* Mg2Pd5SnSi2 (space group P4/mbm, #127): r2SCAN states at the Fermi level per eV per atom of its element (Pd 4d) 0.19, states at the Fermi level per eV per atom of its element (Sn 5s) 0.069, states at the Fermi level per eV per atom of its element (Sn 5p) 0.39, states at the Fermi level per eV per atom of its element (Si 3p) 0.43
* Sc3ZnC (space group Imma, #74): r2SCAN formation energy -0.53 eV per atom
* Ir2MnAl (space group P4/mmm, #123): r2SCAN bulk modulus 231 GPa
* ScNi4Cu2 (space group I4/mmm, #139): r2SCAN states at the Fermi level per eV per atom of its element (Sc 3d) 0.32, states at the Fermi level per eV per atom of its element (Ni 3d) 0.72, states at the Fermi level per eV per atom of its element (Cu 3d) 0.13
* Ca3Pd2Au (space group Cmmm, #65): r2SCAN interband ε2 (0.5 eV) 23, interband ε2 (0.75 eV) 31, interband ε2 (1 eV) 38, interband ε2 (1.25 eV) 39, interband ε2 (1.5 eV) 22, interband ε2 (2 eV) 7.0
* kaliochalcite (KCu2H3S2O10): HSE06 calculated least direct gap 4.20 eV
* CaPbMo2O8 (space group P-3m1, #164): r2SCAN calculated least direct gap with spin-orbit coupling 3.48 eV
* K2CeYSe4 (space group P2/m): r2SCAN+rVV10 elastic constant (C46) 9.6 GPa